DFT results

compound & space group & theory & result \\
\hline
Pd12Sb3Ti & P4/mmm & r2SCAN & average QTAIM atomic volume of Ti 9.7 Å^3; average QTAIM atomic volume of Pd 16.0 Å^3; average QTAIM atomic volume of Sb 17.4 Å^3 \\
Al16Hf6Pt7 & Fm-3m & r2SCAN & average QTAIM atomic volume of Hf 16.2 Å^3; average QTAIM atomic volume of Pt 35.0 Å^3; average QTAIM atomic volume of Al 7.7 Å^3 \\
C3H2KN5O5 & P21/c & r2SCAN+rVV10 & average QTAIM atomic volume of K 19.5 Å^3; average QTAIM atomic volume of C 6.0 Å^3; average QTAIM atomic volume of O 14.8 Å^3; average QTAIM atomic volume of N 11.6 Å^3; average QTAIM atomic volume of H 2.9 Å^3 \\
CuS7SnTb3 & P63 & r2SCAN & average QTAIM atomic volume of Tb 16.3 Å^3; average QTAIM atomic volume of Cu 13.5 Å^3; average QTAIM atomic volume of Sn 16.1 Å^3; average QTAIM atomic volume of S 25.6 Å^3 \\
CNV4 & P21/c & r2SCAN & average QTAIM atomic volume of V 10.6 Å^3; average QTAIM atomic volume of C 11.0 Å^3; average QTAIM atomic volume of N 9.6 Å^3 \\
AsCl6Cu2 & C2/c & r2SCAN+U+rVV10 & average QTAIM atomic volume of Cu 13.9 Å^3; average QTAIM atomic volume of As 15.7 Å^3; average QTAIM atomic volume of Cl 28.3 Å^3 \\
AgF6V & R-3m & r2SCAN & average QTAIM atomic volume of Ag 18.1 Å^3; average QTAIM atomic volume of V 5.7 Å^3; average QTAIM atomic volume of F 12.7 Å^3 \\
CoNa2Se2 & Ibam & r2SCAN & average QTAIM atomic volume of Na 10.1 Å^3; average QTAIM atomic volume of Co 13.5 Å^3; average QTAIM atomic volume of Se 40.4 Å^3 \\
CoNiP2 & Pmc21 & r2SCAN & average QTAIM atomic volume of Co 9.5 Å^3; average QTAIM atomic volume of Ni 9.7 Å^3; average QTAIM atomic volume of P 14.0 Å^3 \\
Cr2InO8Tl & C2/m & r2SCAN & average QTAIM atomic volume of Tl 29.4 Å^3; average QTAIM atomic volume of In 11.4 Å^3; average QTAIM atomic volume of Cr 7.3 Å^3; average QTAIM atomic volume of O 16.9 Å^3 \\
AgF6MgTl & P42nm & r2SCAN & average QTAIM atomic volume of Tl 15.4 Å^3; average QTAIM atomic volume of Ag 19.2 Å^3; average QTAIM atomic volume of Mg 4.6 Å^3; average QTAIM atomic volume of F 15.1 Å^3 \\
BiAlGeO5 & C2/c & r2SCAN & average QTAIM atomic volume of Bi 17.2 Å^3; average QTAIM atomic volume of Al 3.3 Å^3; average QTAIM atomic volume of Ge 7.6 Å^3; average QTAIM atomic volume of O 13.2 Å^3 \\
YMg2Pd9 & P4/mmm & r2SCAN & average QTAIM atomic volume of Y 13.0 Å^3; average QTAIM atomic volume of Mg 5.4 Å^3; average QTAIM atomic volume of Pd 18.5 Å^3 \\
MnP-type zirconium monotelluride & - & r2SCAN & average QTAIM atomic volume of Zr 17.4 Å^3; average QTAIM atomic volume of Te 32.2 Å^3 \\
Y4Pd12Zn & Im-3m & r2SCAN & average QTAIM atomic volume of Y 14.0 Å^3; average QTAIM atomic volume of Pd 19.0 Å^3; average QTAIM atomic volume of Zn 11.3 Å^3 \\
Sr5Ag4In & P4/mmm & r2SCAN & average QTAIM atomic volume of Sr 21.6 Å^3; average QTAIM atomic volume of Ag 38.0 Å^3; average QTAIM atomic volume of In 44.3 Å^3 \\
CrN (chromium(III) nitride) & I41md & r2SCAN & average QTAIM atomic volume of Cr 7.7 Å^3; average QTAIM atomic volume of N 8.8 Å^3 \\
stannite-type AZTS & - & r2SCAN & average QTAIM atomic volume of Ag 22.2 Å^3; average QTAIM atomic volume of Zn 13.5 Å^3; average QTAIM atomic volume of Sn 18.6 Å^3; average QTAIM atomic volume of S 26.7 Å^3 \\
Y6CuS4 & Cmcm & r2SCAN & average QTAIM atomic volume of Y 17.8 Å^3; average QTAIM atomic volume of Cu 36.2 Å^3; average QTAIM atomic volume of S 26.8 Å^3 \\
Cl8Co2LiTl3 & P-3m1 & r2SCAN+U+rVV10 & average QTAIM atomic volume of Li 3.6 Å^3; average QTAIM atomic volume of Tl 31.5 Å^3; average QTAIM atomic volume of Co 12.4 Å^3; average QTAIM atomic volume of Cl 30.5 Å^3 \\
InPt9Zr2 & P4/mmm & r2SCAN & average QTAIM atomic volume of Zr 11.4 Å^3; average QTAIM atomic volume of Pt 17.7 Å^3; average QTAIM atomic volume of In 13.2 Å^3 \\
IrPtW & Imm2 & r2SCAN & average QTAIM atomic volume of W 12.7 Å^3; average QTAIM atomic volume of Ir 16.0 Å^3; average QTAIM atomic volume of Pt 16.1 Å^3 \\
As3CuIr4La2 & P-4m2 & r2SCAN & average QTAIM atomic volume of La 19.8 Å^3; average QTAIM atomic volume of Ir 20.6 Å^3; average QTAIM atomic volume of Cu 12.2 Å^3; average QTAIM atomic volume of As 16.2 Å^3 \\
NaClF5 & Cmcm & r2SCAN & average QTAIM atomic volume of Na 9.2 Å^3; average QTAIM atomic volume of Cl 9.6 Å^3; average QTAIM atomic volume of F 16.2 Å^3 \\